Ti₃CN₂ [Immm, #71] was studied in PET-OMat-S (machine-learned potential), where its Hill-averaged shear modulus GH equals 178.6 GPa and its E_VRH equals 434.2 GPa.

Within SevenNet-0 (machine-learned potential), La₂InScO₆ [R3, #146] is found to have a Hill-averaged shear modulus GH of 52.58 GPa, an E_VRH of 136.6 GPa, an elastic stiffness constant C11 of 231.8 GPa, an elastic stiffness constant C12 of 121.1 GPa, an elastic stiffness constant C13 of 69.91 GPa and an elastic stiffness constant C33 of 120.6 GPa.

Nb₂Cr₂CN [P4mm, #99] was studied in PET-OMat-S (machine-learned potential), where its Hill-averaged shear modulus GH equals 135.9 GPa, its E_VRH equals 345.7 GPa, its elastic stiffness constant C11 equals 405.6 GPa, its elastic stiffness constant C12 equals 211.0 GPa, its elastic stiffness constant C13 equals 145.1 GPa and its elastic stiffness constant C33 equals 458.4 GPa.

magnesium germanium arsenide (MgGeAs₂) [I-42d, #122] was studied in r²SCAN, where its Hill-averaged shear modulus GH equals 29.48 GPa, its E_VRH equals 76.04 GPa, its elastic stiffness constant C11 equals 92.69 GPa, its elastic stiffness constant C12 equals 44.32 GPa, its elastic stiffness constant C13 equals 48.81 GPa and its elastic stiffness constant C33 equals 74.79 GPa.

Within PET-OMat-S (machine-learned potential), Cd₅HgS₃Te₃ [P3m1, #156] is found to have a Hill-averaged shear modulus GH of 13.07 GPa, an E_VRH of 35.43 GPa, an elastic stiffness constant C11 of 58.93 GPa, an elastic stiffness constant C12 of 33.58 GPa, an elastic stiffness constant C13 of 27.81 GPa and an elastic stiffness constant C33 of 71.86 GPa.

CoPtCu [P3m1, #156] was studied in MACE-MPA-0 (machine-learned potential), where its Hill-averaged shear modulus GH equals 73.47 GPa, its E_VRH equals 194.5 GPa, its elastic stiffness constant C11 equals 319.3 GPa, its elastic stiffness constant C12 equals 138.0 GPa, its elastic stiffness constant C13 equals 109.9 GPa and its elastic stiffness constant C33 equals 305.9 GPa.

Sc₂TiSiO₇ [Cm, #8] was studied in PBEsol, where its Hill-averaged shear modulus GH equals 57.58 GPa, its E_VRH equals 152.7 GPa, its highest Γ-point phonon frequency of the simulation cell equals 994.7 cm⁻¹, its excess enthalpy over a mechanical mixture of C2/m Sc₂Si₂O₇ and C2/m Sc₂Ti₂O₇ equals 7.622 meV atom⁻¹, its ν (Hill average) equals 0.326 and its longitudinal sound speed in the polycrystalline material equals 8.066 km s⁻¹.

PdNi [P-6m2, #187] was studied in EAM (force field), where its Hill-averaged shear modulus GH equals 45.72 GPa, its E_VRH equals 124.7 GPa, its elastic stiffness constant C11 equals 228.4 GPa, its elastic stiffness constant C12 equals 136.7 GPa, its elastic stiffness constant C13 equals 98.55 GPa and its elastic stiffness constant C33 equals 245.5 GPa.

LaTaO4 [Cmc21] was studied in PBEsol, where its Hill-averaged shear modulus GH equals 69.98 GPa, its E_VRH equals 178.6 GPa, its ν (Hill average) equals 0.276, its longitudinal sound speed in the polycrystalline material equals 5.358 km s⁻¹, its vt (polycrystal) equals 2.981 km s⁻¹ and its θD from the mean sound velocity equals 415.2 K.

TlGa₃Ge₄Te₄ [Cm, #8] was studied in PET-OMat-S+D3(BJ) (machine-learned potential), where its Hill-averaged shear modulus GH equals 20.04 GPa and its E_VRH equals 49.67 GPa.

Pt₂Pd₂Al₃Zn [Fmm2, #42] was studied in SevenNet-0 (machine-learned potential) (remark: doubtful), where its Hill-averaged shear modulus GH equals 16.24 GPa, its E_VRH equals 47.10 GPa, its highest Γ-point phonon frequency of the simulation cell equals 312.7 cm⁻¹, its excess enthalpy over a mechanical mixture of Pmmm PtPdZn₂ and Pmmm PtPdAl₂ equals -21.38 meV atom⁻¹, its ν (Hill average) equals 0.450 and its longitudinal sound speed in the polycrystalline material equals 4.132 km s⁻¹.

Within GFN1-xTB (tight binding), zinc-blende Si₀.₅Ge₀.₅ is found to have a Hill-averaged shear modulus GH of 39.31 GPa, an E_VRH of 100.7 GPa, a mixing energy relative to Si and Ge in the Fd-3m structure of -50.89 meV atom⁻¹, a ν (Hill average) of 0.281, a longitudinal sound speed in the polycrystalline material of 5.972 km s⁻¹ and a vt (polycrystal) of 3.298 km s⁻¹.